Computed values

Within r2SCAN+rVV10, CsPS3 (R3) is found to have a net magnetic moment of 0.00 μB/atom.

Within r²SCAN, CoSi3Y (I4mm) is found to have a net magnetic moment of 0.00 μB/atom.

LaOS (I4/mmm) was studied in PBE, where its net magnetic moment equals 0.00 μB/atom.

Within r2SCAN+rVV10, Cr3CsTe3 (P6_3/m) is found to have a net magnetic moment of 0.00 μB/atom.

CdEuO2 (R-3m) was studied in r²SCAN (remark: the magnetic order is undecided), where its net magnetic moment equals 1.72 μB/atom.

BaCdGe (P63/mmc) was studied in PBE, where its net magnetic moment equals 0.00 μB/atom.

Within r2SCAN+rVV10, LiScSe2 (Fd-3m) is found to have a net magnetic moment of 0.00 μB/atom.

CLi2O3 (Imm2) was studied in r2SCAN+rVV10, where its net magnetic moment equals 0.00 μB/atom.